- Ni3Co2Fe3Mo2 in Pm, SL with (m, n) = (1, 1): DFT-r2SCAN (remark: doubtful) E_form 0.06 eV per atom
- Ni2MnLu2 in Immm: PET-OMat-S (machine-learned potential) E_form -0.36 eV per atom
- PbSnCa2AsP in Pm, SL with (m, n) = (2, 2): DFT (LDA) DOS within ~0.4 eV of E_F 0.243 states/eV per atom
- MgAsP in C222, SL with (m, n) = (2, 2): DFT-PBEsol average volume per atom 22.4 Å³/atom
- Al2CoTi2 in I4mm: LAK DOS within ~0.4 eV of E_F 0.714 states/eV per atom
- SnInCo in P4/mbm, SL with (m, n) = (1, 1): DFT-PBEsol average volume per atom 17.9 Å³/atom
- RhLaBC in P4/nmm: DFT-r2SCAN crystal density 7.425 g/cm3, average distance from each atom to its closest neighbor 1.979 Å, a-axis length 3.869 Å, lattice parameter c 7.909 Å, mean nearest-neighbor distance d_NN(C) 1.504 Å
- Sn2Co4MnTi in P4/nmm, SL with (m, n) = (2, 2): DFT-r2SCAN total magnetic moment per atom 0.88 Bohr magnetons per atom
- IrFeHf2 in Fm-3m: PBEsol+DMFT largest persistent d-electron local moment in the paramagnet 0.954 μB, max. instantaneous d moment 1.859 μB, mass enhancement factor 2.436
- RuNiNb2 in P4/mmm, SL with (m, n) = (1, 1): DFT-r2SCAN average volume per atom 14.9 Å³/atom
- Zr2SiGe in P21/c, SL with (m, n) = (2, 2): DFT-r2SCAN calculated electronic band gap 0.00 eV
- CoNiCu2 in Imm2: LDA (VWN) calculated electronic band gap 0.00 eV
- ZnHg3Se2Te2 in P3m1: WC E_form -0.24 eV per atom
- TaMnNi2 in I4/mmm: DFT-PBEsol total magnetic moment per atom 0.56 Bohr magnetons per atom
- CdY3N in P4/mmm: DFT-r2SCAN crystal density 5.833 g/cm3, average distance from each atom to its closest neighbor 2.570 Å, a-axis length 3.590 Å, lattice parameter c 8.684 Å, average distance from Cd to its 8 nearest neighbors 3.218 Å
- Nb4ZrHfN2 in P4mm, SL with (m, n) = (1, 1): DFT-HSE06 average volume per atom 15.1 Å³/atom